First-principles data

Compound  Symmetry  Method  Remark  Result
CaAg5In2  Immm  r²SCAN  -  unscreened plasma energy of free electrons 5.98 eV; least unscreened plasma energy over polarisations 5.80 eV; lowest plasmon 8.06 eV; plasmonic quality −ε1/ε2 at 633 nm 1.8; sunlight absorbed by an opaque piece 23 %; daylight through a 10 nm film 40 %
Fe4MnMo  F-43m, cubic  r²SCAN  -  states at the Fermi level 0.67 per eV per atom
BaSrZr2O6  Cmmm  r²SCAN  -  electrons per atom (filled shells, Ba 5p) 5.9; band centre from the valence band top (filled shells, Ba 5p) -10.46 eV; electrons per atom (filled shells, Zr 4d) 1.8; band centre from the valence band top (filled shells, Zr 4d) -2.77 eV; electrons per atom (filled shells, O 2p) 5.1; band centre from the valence band top (filled shells, O 2p) -1.71 eV
ZnAuY  P63/mmc, hexagonal  r²SCAN  -  resistivity times mean free path along worst axis 13.1 ×10⁻¹⁶ Ω m²
Al2Pd3Mn  P4/mmm, tetragonal  r²SCAN  -  absorption of a small sphere in water (400 to 700 nm) 24 μm²/μm³; absorption of a small sphere in water (700 to 1350 nm) 5.6 μm²/μm³
Ga4AuNiY2  Amm2, orthorhombic  r²SCAN  -  absorption of a small sphere in water (400 to 700 nm) 13 μm²/μm³; absorption of a small sphere in water (700 to 1350 nm) 4.2 μm²/μm³
TaPd7  I4/mmm  r²SCAN  -  volume 15.1 Å³ per atom
AgInTe2  P-4m2  r2SCAN+rVV10  -  field gradient Vzz (Ag) -2.04 ×10²¹ V/m²; field gradient's asymmetry (Ag) 0.00; field gradient Vzz (In) 0.70 ×10²¹ V/m²; field gradient's asymmetry (In) 0.00; quadrupole coupling size (In) 13.1 MHz; highest NQR line (In) 2.18 MHz
IrNi3Sb8  P2/m, monoclinic  r²SCAN  metallic, and in good metals electrons carry most of the heat  bulk over shear modulus 2.01; longitudinal sound speed 4.45 km/s; transverse sound speed 2.43 km/s; mean sound speed 2.71 km/s; Debye temperature 290 K; minimum lattice thermal conductivity 0.67 W/(m K)
Pd2CuF11  Ibam, orthorhombic  r2SCAN+rVV10  -  net moment 0.00 μB per atom
dinickel germanide  P21/m, monoclinic  r²SCAN  -  plasma frequency 3.58 eV; rms Fermi velocity 4.04 ×10⁵ m/s; resistivity times mean free path 18.1 ×10⁻¹⁶ Ω m²; lowest plasma frequency 2.75 eV; highest plasma frequency 4.80 eV; resistivity times mean free path along best axis 11.2 ×10⁻¹⁶ Ω m²
Pt3NiCr  Cmcm, orthorhombic  r²SCAN  -  net moment 0.00 μB per atom
Ba5Ga3Al2Sn  P-6m2  r²SCAN  -  states at Fermi level with spin-orbit coupling 0.41 per eV per atom
niobium arsenide  P-6m2, hexagonal  r²SCAN  -  mean interband ε2 from 800 to 2500 nm 22
Zr2TaB6  P6/mmm  r²SCAN  -  plasma frequency 6.96 eV; rms Fermi velocity 9.74 ×10⁵ m/s; resistivity times mean free path 10.2 ×10⁻¹⁶ Ω m²; lowest plasma frequency 6.83 eV; highest plasma frequency 7.02 eV; resistivity times mean free path along best axis 10.2 ×10⁻¹⁶ Ω m²
Sn5In6Sr  Immm, orthorhombic  r²SCAN  -  electrons per atom (filled shells, Sn 5p) 2.4; band centre from the Fermi level (filled shells, Sn 5p) -3.05 eV